When an Ag_Ti center in TiAl₃ [I4/mmm, No. 139] (Δμ_i ≤ 0 and vacancy E_f ≥ 0 as the only bounds on the rich limits, no limits from other compounds) is calculated with DFT (r2SCAN) (remark: not checked against measurements), the solution energy of Ag under Ti-rich conditions, relative to bulk Ag is 2.27 eV and the solution energy of Ag under Al-rich conditions, relative to bulk Ag is 0.54 eV. When one CO2 molecule in porous organosilicate glass (SiCOH) with a CH3:Si ratio of 2:3 (Si₂₇C₁₈O₄₅H₅₄ model) (most stable location in one simulation box, center-to-nearest-atom distance in undisturbed glass: 2.64 Å, shortest contact: O···H 2.58 Å) is calculated with rev-vdW-DF2 on r2SCAN+rVV10 geometries (remark: not checked against measurements; the glass is a bond-switching model), the dissolution energy (referenced to the free gas, negative if favorable) is -0.34 eV. We ran rev-vdW-DF2 on r2SCAN+rVV10 geometries on one He atom in a-SiO₂ with a low mass density (most stable location in one simulation box, center-to-nearest-atom distance in undisturbed glass: 3.04 Å, shortest contact: He···O 3.04 Å) (remark: not checked against measurements; the glass is a bond-switching model) and found that its dissolution energy (referenced to the free gas, negative if favorable) is -0.05 eV. When an Iᵢ center in W [Im3̄m, No. 229] (energetically most favorable site, I–W coordination number 9, host W moved off regular sites, I supplied by HI releasing H₂) is calculated with r2SCAN+rVV10 on rescaled r2SCAN geometries (remark: not checked against measurements; the small cell strains the interstitial, raising its energy), the solution energy without ZPE correction is 14.73 eV and the energy of dissolution (r2SCAN ZPVE included) is 14.77 eV. We ran DFT (r2SCAN) on a Co_Ti center in TiSi₂ [Fddd, No. 70] (remark: not checked against measurements) and found that its dissolution energy of Co with elemental bulk Co and Ti as reference states is 2.14 eV. We ran PBEsol on rescaled r2SCAN geometries on an Oᵢ center in NiAl [Pm3̄m, No. 221] (most stable configuration, O chemical potential from H₂O (reactant) and H₂ (product)) (remark: not checked against measurements) and found that its solution energy without ZPE correction is 2.01 eV and its energy of dissolution (r2SCAN ZPVE included) is 1.80 eV.